DFT results

formula & symmetry & system & functional & remark & result \\
\hline
F occupying the oxygen site in amorphous 10:1:1 In-Ga-Zn oxide & - & - & DD-PBE0 & a learned potential made the glass; not checked against measurements; the sites that gave a value needn't be typical; some of the neutral vacancies are shallow in r2SCAN, and may ionise in a larger cell & standard deviation over sites of the Fermi level, counted upwards from the conduction band minimum, at which the ion takes two electrons and parts into a neutral O vacancy and a distant ion (charge +1) 0.30 eV \\
clean (0001) surface of ruthenium & - & band of the antisymmetric deformation of CH3 bonded to N (the lower in wavenumber of 2 such; 2 modes per cell) at the reacting site before the step NMe2* → MeN=CH2* + H* (earlier: NMe2 is adsorbed alone), 1.0 nm² per periodic cell & PBEsol & such values missed their lab check in r2SCAN+rVV10 & ω$_{harm}$ (intensity-weighted mean) 1281 cm^-1 \\
amorphous InGaZnO4 (cooled at 270 K/ps) & - & Zn atom (neighbours O at 1.93, 1.98, 2.02 and 2.11 Å; nearest metal Ga at 2.75 Å; 2.3 Å from the defect) at interstitial H (charge +1; as a hydroxyl; nearest metals Zn at 2.3 Å, Zn at 2.6 Å, In at 2.7 Å, Ga at 2.7 Å and Zn at 2.7 Å) & HSE06 on r2SCAN geometries & such values missed their lab check; a learned potential made the glass & C_Q(⁶⁷Zn) 21.6 MHz; quadrupolar asymmetry parameter η$_Q$ 0.69 \\
rhodium & Fm$\bar{3}$m & cleavage along a (111) plane doped with Pb at Rh sites, Pb areal density 4.0 nm⁻², i.e. 1 per 4 in-plane primitive cells, uncharged cell, interlayer spacing 2.19 Å at the cut & r²SCAN & this method missed its lab check; r2SCAN probably overstates the clean faces' magnetism & relaxed ΔW$_{sep}$ per Pb atom (bulk-to-surface E$_{seg}$, negative if embrittling) -2.27 eV; relative change in relaxed cleavage energy compared with the pristine crystal -32.0 % \\
hydrogenated amorphous SiCN with 21 atomic percent hydrogen (simulated as Si$_{46}$N$_{32}$C$_{26}$H$_{28}$) & - & reaction Si-H + HCl → Si-Cl + H2 of one molecule with one Si-H bond, at one 1.49 Å bond picked as typical, with the attacked Si bonded to 1 H, 1 N and 2 C, and the leaving H to 1 Si, at the transition state & r2SCAN+rVV10 & the glass is a bond-switching model; other bonds change too & magnitude of the imaginary frequency with all other glass atoms fixed 220 cm^-1; Si–H distance (attacked atom to leaving atom) 1.74 Å; distance of the molecule's chlorine atom from the attacked silicon atom 2.88 Å; distance between the Cl of the molecule and the transferred H 1.78 Å; separation between the leaving and transferred hydrogen atoms 0.83 Å \\
reaction Ni(tmeda)Cl2* → NiCl2* + tmeda* on Al/Ni-terminated NiAl(110) precovered with 6.1 Cl per nm² & - & 1.64 nm² cell, tmeda: tetramethylethylenediamine & r2SCAN+rVV10//rev-vdW-DF2 & the same calculation in rev-vdW-DF2 missed its lab check on clean surfaces' barriers; the barrier may be too high, as the path starts above the reactants' lowest state; the search may have missed a lower arrangement of the layer; the path may rise further; any barrier to entering the layer is left out; only an estimate, as no saddle converged; may be bound too weakly, as this method favours another spin & E$_{TS}$ − E(gas-phase reactant) -0.96 eV \\
reaction Co(iPr-dad)2* → Co(iPr-dad)* + iPr-dad* on Si-terminated CoSi2(111) precovered with 5.4 Cl per nm² & - & 1.49 nm² cell, iPr-dad: 1,4-diisopropyl-1,4-diazabutadiene & rev-vdW-DF2 & this method missed its lab check on clean surfaces' barriers; DFT didn't follow the whole path; it binds differently on the clean surface & E$_{TS}$(covered) − E$_{TS}$(clean), both relative to the gas phase 0.77 eV \\
amorphous indium-zinc oxide (5:1 In:Zn) & - & O atom (of a hydroxyl; neighbours Zn at 2.02 Å (which has 4 O), In at 2.19 Å (5 O), In at 2.35 Å (6 O); H at 0.988 Å; 0.99 Å from the defect) at two interstitial H from a split H2 (charge 0; as one H on metal and a hydroxyl; the metals nearest to either H are In at 1.8 Å, Zn at 2.3 Å, In at 2.6 Å, In at 2.8 Å and In at 3.2 Å) & r2SCAN ΔSCF & a learned potential made the glass & ΔBE(O 1s) relative to the O mean in the defect-free film 1.08 eV \\
acetic acid adsorbed on GaN(10-10), with one NH2 on each top Ga and one H on each top N & - & 1.01 intact molecules per nm² & r2SCAN+rVV10 & at best metastable, as a reacted form is lower in r2SCAN+rVV10 & E$_{def}$(surface) 0.32 eV; energy cost of distorting the adsorbate from its free geometry to its adsorbed geometry 0.50 eV; interaction energy of the deformed adsorbate and surface -1.67 eV; nonlocal correlation contribution to the adsorption energy (dispersion) -0.23 eV \\
monoclinic gallium oxide & - & Ca-Hf pair (CaGa–HfGa), charge +1, spin 1/2, on the Ga site with 6 O at a mean 2.00 Å and the Ga site with 6 O at a mean 2.00 Å, about C1 symmetry, nucleus: Hf with 6 O at 1.96 to 2.16 Å, part of the defect, 5.16 Å from the atom with the most spin & DD-PBE0 on HSE06 geometries & - & ∫(ρ↑ − ρ↓) dV over the atom's Voronoi cell 0.000 electrons \\
BAs (F-43m) at a substitutional Te doping level of 5.7×10²⁰ cm⁻³ (As-site dopant fraction x = 1.56%) & - & non-SOC calculation, ordered array of neutral impurities, host at its undoped r2SCAN lattice constants & r²SCAN & not checked against measurements & E$_F$ relative to the CB edge 0.193 eV \\
OH-terminated α-cristobalite SiO$_2$(101) bearing 4.9 single Si–OH groups per square nanometer & - & Ga atom (in a molecule with no bond to the surface; bonded to C) of intact adsorbed GaMe, θ = 0.61 nm⁻² & r2SCAN+rVV10 & at best metastable, as a reacted form is lower & Ga-C bond distance 2.03 Å; z coordinate relative to the highest non-hydrogen atom of the slab without adsorbate 1.2 Å \\
tetragonal lead titanate & P4mm & Ir substitutional on Ti (IrTi) & r2SCAN with HSE06 band edges & - & zero-phonon line for electron capture in charge state 0 1.70 eV; structural relaxation energy after a defect of charge 0 captures an electron 0.66 eV; ⟨ħω⟩ (e⁻ capture, initial q = 0) 67 meV; lower bound on the Huang–Rhys factor S for electron capture in charge state 0 9.8; classical energy barrier to non-radiative electron capture by the defect in charge state 0 0.41 eV; photoluminescence linewidth at 300 K for recombination of a conduction-band electron with the defect in charge state 0 0.53 eV \\
amorphous gallium-zinc oxide (1:1 Ga:Zn) & - & O atom (neighbours Ga at 1.85 Å (which has 4 O), Zn at 1.95 Å (4 O), Zn at 1.98 Å (4 O)), defect-free, quenched sample 2, rearranged to a lower-energy structure, broadened by 1 eV, energy axis aligned to the experimental ZnO peak & LAK with a full core hole on r2SCAN geometries & such values missed their lab check; a learned potential made the glass & onset energy of the oxygen K-edge NEXAFS spectrum at the 0.25 Mb level 531.90 eV; spectral centroid E$_c$ of the oxygen K-edge absorption in the range 528 to 548 eV 538.49 eV; O K-edge NEXAFS peak position (1st of 3) 535.1 eV; position of the 2nd of 3 oxygen K-edge absorption peaks 537.8 eV; O K-edge absorption peak energy (3rd of 3 peaks) 543.7 eV \\
θ-alumina & - & F-Hf pair (FO–HfAl), charge -1, spin 1/2, on the O site with 3 Al at a mean 1.83 Å and the Al site with 6 O at a mean 1.93 Å, about C1 symmetry, nucleus: Hf with 5 O at 2.07 to 2.38 Å and 1 F at 2.20 Å, part of the defect and with the most spin & r2SCAN on HSE06 geometries & hardly checked against measurements for such a metal; the orbital term is left out, and may be large; the isotropic part lacks core polarization & isotropic component of the ¹⁷⁷Hf hyperfine tensor 48.9 MHz; dipolar ¹⁷⁷Hf hyperfine coupling constant T (A∥ = a$_{iso}$ + 2T) -13.3 MHz \\
gas-phase dissociative electron attachment e⁻ + La(NEtMe)2(OH) → La(NEtMe)(OH)⁻ + NEtMe & - & - & r2SCAN-D4//ωB97X-D3(BJ) & not checked against measurements & thermodynamic threshold (T = 0 K) 2.68 eV \\
tungsten trioxide & P2$_1$/c & interstitial Ni (Ni$_\text{i}$) & HSE06 & a lower state may be missing; this method missed its lab check on levels & zero-phonon line for electron capture in charge state +3 1.85 eV; structural relaxation energy after a defect of charge +3 captures an electron 2.12 eV \\
the aqueous cleavage of the Mo-O bond of MoO2(OH)-OMoO2OH (a cluster model of MoO3) by water & - & 6 further explicit waters, in pure water, hydrolysis & LC-ωPBE-D3(BJ)/SMD//B3LYP-D4 & this method missed its lab check; the metal has fewer neighbors than in many solids, so may react far more easily than its film; the metal may hold too few waters; ωB97M-V's barriers on metals are below measured ones; forms with a further bridge, which can be much lower, were left out & Gibbs energy of activation at 25 °C taken as the largest increase from the reactants or any preceding minimum 53.9 kJ mol⁻¹; log10 k (Eyring, per bond, k in s⁻¹, 25 °C, pure water) 3.4 \\
the gas-phase oxidative addition Rh(EtCp)(CO) + HI → RhH(EtCp)I(CO) & - & - & PBE0-D3(BJ)//ωB97X-D3(BJ) & the same calculation in ωB97M-V missed its lab check on transition metals' reaction enthalpies & enthalpy change of the reaction at 298 K -221.6 kJ mol⁻¹ \\
alpha-germanium selenide & - & Nb substitutional on Ge (NbGe), at the chemical-potential limit giving the lowest formation energy, Δμ(Nb) = -2.13 eV, Δμ(Ge) = 0 eV (elemental references) & r2SCAN+rVV10 with HSE06 band edges & the defect may not keep this charge in a larger cell; not checked against measurements & formation energy (charge -3, Fermi level at VBM) 6.38 eV \\
amorphous gallium-zinc oxide (2:1 Ga:Zn) & - & O atom (of a hydroxyl; neighbours Ga at 2.00 Å (which has 5 O), Ga at 2.14 Å (5 O), Zn at 2.15 Å (4 O); H at 0.976 Å; 0.98 Å from the defect) at interstitial H (charge -1; as a hydroxyl; nearest metals Ga at 2.5 Å, Zn at 2.6 Å, Ga at 2.7 Å, Zn at 2.7 Å and Zn at 2.9 Å) & LAK ΔSCF on r2SCAN geometries & a learned potential made the glass; metals trap two of the electrons; includes a lasting rearrangement of the glass; without the cell's charged background, about 0.2 eV higher per unit of positive charge & ΔBE(O 1s) relative to the O mean in the defect-free film 0.57 eV \\
dissociation of adsorbed CoCl$_2$ into CoCl* and Cl* on the Co/Si-terminated (100) surface of CoSi at a Cl precoverage of 8.5 nm⁻² & - & slab cell with a surface area of 1.17 nm² & optB88-vdW//rev-vdW-DF2 & the same calculation in rev-vdW-DF2 missed its lab check on clean surfaces' barriers; the surface itself rearranges; the layer rearranges into a higher form than its reference, and a lower one may exist; an adsorbed state may be short-lived; the barrier may be too high, as the path starts above the reactants' lowest state; only an estimate, as no saddle converged & transition-state energy relative to the adsorbed reactant 1.08 eV \\
hexagonal La2O3 & P-3m1 & F on O's site next to Ge on La's site, charge +1, spin 1/2, on the O site with 6 La at a mean 2.73 Å, about Cs symmetry, nucleus: Ge with 4 O at 1.88 to 1.93 Å, part of the defect and with the most spin & PBEsol on HSE06 geometries & this charge is never the stable one; the isotropic part lacks core polarization & isotropic ⁷³Ge hyperfine constant -644 MHz; anisotropic ⁷³Ge hyperfine coupling constant b (A∥ = a + 2b) -9.61 MHz \\
the reaction Cu(hfac)2(g) + 3 AlH3(N(CH3)3)(g) → CuAl(s) + 2 AlH2(hfac)(g) + 3 N(CH3)3(g) + 5/2 H2(g) & - & hfac: hexafluoroacetylacetonate & ωB97M-V with measured sublimation enthalpies and rev-vdW-DF2's formation energy of the solid & this method missed its lab check & reaction enthalpy ΔH at T = 298 K -2.99 eV \\